[r2SCAN+rVV10] monoclinic PaRb₃Sc₂Te₆ (C2/m, No. 12): occupation n_4p per Rb atom = 6.0, EF-referenced center of mass of the occupied Rb 4p partial DOS = -12.90 eV, occupation n_3d per Sc atom = 1.7, EF-referenced center of mass of the occupied Sc 3d partial DOS = -3.14 eV, occupation n_6d per Pa atom = 2.5, occupation n_5f per Pa atom = 1.9
[r²SCAN] LiCdPS4 (I-4): occupation n_4d per Cd atom = 10, VBM-referenced center of mass of the occupied Cd 4d partial DOS = -7.65 eV, occupation n_3p per P atom = 2.8, occupation n_3p per S atom = 4.8, VBM-referenced center of mass of the occupied S 3p partial DOS = -2.13 eV
[r2SCAN+rVV10] Na3CaEu2BiSb2 (Amm2): occupation n_5d per Eu atom = 1.4, occupation n_4f per Eu atom = 7.0, VBM-referenced center of mass of the occupied Eu 4f partial DOS = -0.21 eV, occupation n_6s per Bi atom = 1.7, VBM-referenced center of mass of the occupied Bi 6s partial DOS = -10.74 eV, occupation n_6p per Bi atom = 4.5
[r2SCAN+rVV10] VSe2 (C2/m): occupation n_3d per V atom = 3.8, EF-referenced center of mass of the occupied V 3d partial DOS = -2.34 eV, occupation n_4p per Se atom = 4.4, EF-referenced center of mass of the occupied Se 4p partial DOS = -3.13 eV
[r²SCAN] CsPbPO4 (Pnma): occupation n_5p per Cs atom = 5.9, VBM-referenced center of mass of the occupied Cs 5p partial DOS = -6.44 eV, occupation n_6s per Pb atom = 1.8, VBM-referenced center of mass of the occupied Pb 6s partial DOS = -5.10 eV, occupation n_6p per Pb atom = 0.9, VBM-referenced center of mass of the occupied Pb 6p partial DOS = -2.93 eV
[r²SCAN] orthorhombic GeLaZn₃ (Cmcm, No. 63): occupation n_4s per Ge atom = 1.6, EF-referenced center of mass of the occupied Ge 4s partial DOS = -8.87 eV, occupation n_4p per Ge atom = 3.6, EF-referenced center of mass of the occupied Ge 4p partial DOS = -2.96 eV
[r²SCAN] BiGeSbO6 (P312): occupation n_2p per O atom = 5.0, VBM-referenced center of mass of the occupied O 2p partial DOS = -3.18 eV
[r²SCAN] K2CaThF8 (I-4m2): occupation n_3p per K atom = 6.0, VBM-referenced center of mass of the occupied K 3p partial DOS = -8.71 eV, occupation n_6d per Th atom = 1.1, VBM-referenced center of mass of the occupied Th 6d partial DOS = -2.09 eV, occupation n_5f per Th atom = 0.6, VBM-referenced center of mass of the occupied Th 5f partial DOS = -1.14 eV
[r2SCAN+rVV10] C16H18Cl2N2OZn (P-1): occupation n_2p per N atom = 3.6, VBM-referenced center of mass of the occupied N 2p partial DOS = -5.17 eV, occupation n_1s per H atom = 0.7, VBM-referenced center of mass of the occupied H 1s partial DOS = -5.33 eV, occupation n_3d per Zn atom = 10, VBM-referenced center of mass of the occupied Zn 3d partial DOS = -5.57 eV
[r²SCAN] tetragonal AlGaIr₄Sc₂ (P4/mmm, No. 123): occupation n_3d per Sc atom = 1.9, EF-referenced center of mass of the occupied Sc 3d partial DOS = -3.49 eV, occupation n_5d per Ir atom = 8.1, EF-referenced center of mass of the occupied Ir 5d partial DOS = -3.46 eV, occupation n_4s per Ga atom = 1.2, EF-referenced center of mass of the occupied Ga 4s partial DOS = -8.07 eV
[r²SCAN] Au6Sn2Ge (C2/m): occupation n_4s per Ge atom = 1.7, EF-referenced center of mass of the occupied Ge 4s partial DOS = -8.68 eV, occupation n_4p per Ge atom = 2.8, EF-referenced center of mass of the occupied Ge 4p partial DOS = -4.26 eV
[r²SCAN] orthorhombic La₄N₂S₃ (Pnnm, No. 58): occupation n_3p per S atom = 4.7, VBM-referenced center of mass of the occupied S 3p partial DOS = -2.20 eV